Calculated properties

H_i in the interfacial region of SiO$_2$ on Ge(001) (depth of 1.0 Å in amorphous SiO$_2$ from interface 2, 1 O neighbor(s) in charge state +1, 1 Ge neighbor(s) in charge state -1) was studied in HSE06 (remark: one site in one model; shallow levels aren't counted; its rebonding leaves an atom further out short of a bond; its depth differs with its charge), where its preferred charge state for a Fermi level at the Ge valence-band edge equals 1 e and its q at E$_F$ = E$_{CBM}$ of Ge equals -1 e.

Within ωB97X-D3(BJ), gaseous Si(CH3)(N(CH3)2)(NH2)2 is found to have a μ of 0.31 D.

Within r2SCAN on HSE06 geometries, Ag on Zn's site next to Mg on Zn's site in wurtzite ZnO (space group P63mc) (charge +1, spin 1, about C1 symmetry, nucleus: O with 1 Mg at 1.93 Å, 2 Zn at 1.98 to 2.00 Å and 1 Ag at 2.09 Å, 2.09 Å from the atom with the most spin) (remark: the sign means little, as η is near 1) is found to have a ¹⁷O NQCC of 3.02 MHz.

the reaction CH* → C* + H* on Al/Cu-terminated η2-CuAl(001) (axes b < c < a) was studied in optB88-vdW//rev-vdW-DF2 (remark: not checked against measurements), where its reaction energy for separately adsorbed reactants and products equals 0.73 eV.

The vacancy–S complex (V$_{\mathrm{Al}}$–S$_{\mathrm{N}}$) in AlN (charge 0, spin 1, about Cs symmetry, nucleus: S with 3 Al at 2.25 Å, part of the defect, 2.98 Å from the atom with the most spin) was studied in PBEsol on HSE06 geometries (remark: the isotropic part lacks core polarization), where its A$_{iso}$(³³S) equals 14.7 MHz and its ³³S axial hyperfine coupling constant b (where A∥ = a + 2b) equals 2.96 MHz.

Within r2SCAN on HSE06 geometries, a vacancy of Si in HfSiO4 (space group I41/amd) (charge +2, spin 2, about Cs symmetry, nucleus: O with 1 O at 1.32 Å and 2 Hf at 2.27 to 2.81 Å, 5.44 Å from the atom with the most spin) (remark: a lower, rearranged state exists; the state is in doubt; in a test radical the isotropic part was over 25% off the all-electron value) is found to have an a$_{iso}$(¹⁷O) of -20.1 MHz and a ¹⁷O anisotropic hfi parameter (A∥ − a)/2 of -19.0 MHz.

Within LAK on r2SCAN geometries, an O atom (bonded to 1 In and 2 Ga at 1.83 to 2.17 Å) (the higher in coupling of 2 such) in amorphous mixed oxide of indium, gallium and zinc in the atomic proportions 1:2:1 (quenched sample no. 5, free of defects) (remark: such values missed their lab check; a learned potential made the glass) is found to have a NQCC C_Q for ¹⁷O of 5.17 MHz.

Within HSE06, substitutional Tc on the Al site (Tc$_{\mathrm{Al}}$) in alpha-Al$_2$O$_3$ (space group R-3c, #167) (charge +1, spin 3/2, about C3 symmetry, nucleus: Al with 6 O at 1.85 to 1.98 Å, 3.52 Å from the atom with the most spin, mean of 3 alike) (remark: the isotropic part lacks core polarization) is found to have a principal ²⁷Al hyperfine coupling of smallest magnitude of 1.78 MHz, an aluminum-27 A-tensor principal value ranked second by magnitude of 1.85 MHz and a ²⁷Al principal hyperfine constant A$_{ii}$ (largest in magnitude) of 3.64 MHz.

Within PBEsol ΔSCF on HSE06 geometries, an In atom (bonded to 5 O at 2.07 to 2.26 Å and 1 Cl at 2.61 Å; bonded to the added Cl; 1.8 Å into the amorphous InGaZnO4 from the interface) at an O vacancy with added 2 Cl (charge 0; 1.9 Å into the amorphous InGaZnO4 from the interface) in a stack of amorphous SiO2 on amorphous InGaZnO4 (model 2) (remark: atoms' shifts narrowly missed their lab check; one small model of the interface; includes a wider rearrangement of the stack) is found to have a ΔBE(In 3d) vs. the interior mean of defect-free amorphous InGaZnO$_4$ of 0.64 eV, an initial-state component of the In 3d binding-energy shift, referenced to the average peak position inside the pristine a-InGaZnO$_4$ of 0.57 eV and an In 3d binding energy shift arising from final-state effects, relative to the average line inside the amorphous InGaZnO$_4$ in the absence of the defect of 0.07 eV.

gaseous TiCl3(OPh) (name: trichloro(phenoxo)titanium) was studied in binary-encounter-Bethe (BEB) theory on G0W0 levels//ωB97X-D3(BJ) (remark: not checked against measurements), where its total electron-impact ionization cross section at 70 eV equals 28.3 Å², its total electron-impact ionization cross section at 100 eV equals 27.5 Å², its total electron-impact ionization cross section at 200 eV equals 21.8 Å², its total electron-impact ionization cross section at 500 eV equals 12.8 Å² and its total electron-impact ionization cross section at 1000 eV equals 7.75 Å².

Within HSE06, substitutional Ag on the Sn site (Ag$_{\mathrm{Sn}}$) in tetragonal rutile SnO$_2$ (q = -1, S = 1, near-D2h (mmm) point group) is found to have a spin population summed over all Ag atoms of 0.89 electrons, a spin population summed over all O atoms of 1.10 electrons and a spin population summed over all Sn atoms of 0.01 electrons.

Within r2SCAN+rVV10, the reaction SiH4(g) + H* → SiH3* + H2(g) (exchange with a surface group; the molecule's Si atom gives one of its own H atoms to the leaving group, and takes the surface's) at a surface Si atom on 3C-SiC(001)-2×1:H (1.52 nm² surface cell) is found to have a Si-Si bond length of the newly formed bond in the product of 2.34 Å and a new Si-H bond length in the product of 1.49 Å.

the reaction Sc(cyclo[CCHCHCHCH])(Cp)* → Sc(Cp)* + cyclo[CCHCHCHCH]* on Sc/Si-terminated ScSi(010) (axes c < a < b) was studied in optB88-vdW//rev-vdW-DF2 (remark: this method puts whole depositions too far uphill), where its reaction energy for separately adsorbed reactants and products equals 1.52 eV.

Within r²SCAN, a Si vacancy with added 3 H near the interface of pseudomorphic Si0.75Ge0.25 on Si(001) (3.4 angstroms inside the silicon from interface 1) (remark: one site in one model; a nearby site is lower; a lower state of another sort isn't counted; not checked against measurements) is found to have a binding energy (positive if bound) relative to 3 separate atoms of interstitial H 6.8 Å into the Si (Fermi level at the VBM of Si0.75Ge0.25) of 6.14 eV.

SiCl3OCH3 adsorbed on Si-terminated ZrSi2(021) (axes c < a < b) was studied in r2SCAN+rVV10//rev-vdW-DF2 (remark: the same calculation in rev-vdW-DF2 missed its lab check; an adsorbed state has a lower form, perhaps behind a barrier), where its binding energy to the surface (negative if bound) equals -0.47 eV and its formation energy relative to CH$_4$(g), H$_2$O(g), SiH$_4$(g), HCl(g) and H$_2$(g) equals -2.75 eV.

Within transition-state theory with Eckart tunneling on ωB97M-V//ωB97X-D3(BJ), the gas-phase protolysis SiHCl(OCH3)2 + CH3OH → SiH(OCH3)3 + HCl (remark: this method missed its lab check on rates) is found to have a log10 of the per-collision reaction probability at 100 °C in the high-pressure limit of -12.9, a log10 of the per-collision reaction probability at 200 °C in the high-pressure limit of -11.4, a log10 of the per-collision reaction probability at 300 °C in the high-pressure limit of -10.4 and a log10 of the per-collision reaction probability at 400 °C in the high-pressure limit of -9.7.